ZrNb2WO4(AsO4)4 in P4, No. 75
functional: r2SCAN meta-GGA
bulk modulus: 62 GPa